{"compound": "wolframite-type InVO4", "space_group": "P2/c", "system": "V on In's site, in the growth that favours it most", "method": "r2SCAN with HSE06 band edges", "remark": "further charges may be stable", "charge-state +2 formation energy (EF at the VB maximum) [eV]": -4.06, "charge-state +1 formation energy (EF at the VB maximum) [eV]": -1.95, "charge-state 0 formation energy (EF at the VB maximum) [eV]": 0.50}